DFT results

IrRh2Ti3(101) surface (P4/mmm, No. 123) (8.4 Å film) was studied in DFT-PBEsol, where its work function equals 3.84 eV.
Within DFT-r2SCAN, GeNiPdSi(010) surface (Pmc2_1, No. 26) (5.9 Å film) is found to have a work function of 4.27 eV.